Calculated properties

| crystal | space group | system | functional | result |
|---|---|---|---|---|
| Nb6AsP5 | C2 | W substituting for Nb (site 4 of 4), 1 in 30 | r2SCAN | lattice constant a 4.745 Å; lattice constant b 11.51 Å; lattice constant c 7.477 Å; mean distance from the doped site to its 6 nearest neighbours 2.518 Å; change in volume per atom -0.421 % |
| low-temperature Mn₄Al₁₁ | - | substitutional Cr impurity at the Mn site (CrMn) (site 1 of 2), 1 out of 8 | PBE | lattice constant a 5.021 Å; lattice constant b 5.067 Å; lattice constant c 8.802 Å; mean distance from the doped site to its 10 nearest neighbours 2.632 Å; change in volume per atom 0.709 % |
| cubic W₃Ag | Pm3̄m, #221 | - | PBEsol | lattice constant a 3.971 Å; density 17.49 g/cm³; mean distance to the nearest neighbour 2.808 Å; shortest distance between two atoms 2.808 Å |
| TiSnSe4 | P21/m | In substituting for Sn, 25% In | PBE+D3(BJ) | lattice constant a 8.606 Å; lattice constant b 3.679 Å; lattice constant c 8.835 Å; mean distance from the doped site to its 6 nearest neighbours 2.744 Å; change in volume per atom -1.167 % |
| rhombohedral Y₃In₂N₅ | R3̄m, #166 | - | PBE | lattice constant a 3.449 Å; lattice constant c 40.83 Å |
| B3 MgTe | - | substitutional Sb impurity at the Mg site (SbMg), 6.25% Sb doping | PBE | lattice constant a 6.549 Å; mean distance from the doped site to its 4 nearest neighbours 3.086 Å; change in volume per atom 1.917 % |
| PbZrS₂F₂ | - | 2D sheet | PBEsol | lattice constant a 3.685 Å; height between the outermost atoms 4.815 Å |
| TlAg2I3 | Cmcm | Cl substituting for I (2-fold site), 1 in 12 | PBEsol | lattice constant a 10.48 Å; lattice constant b 14.04 Å; lattice constant c 5.626 Å; mean distance from the doped site to its 2 nearest neighbours 2.528 Å; change in volume per atom -0.977 % |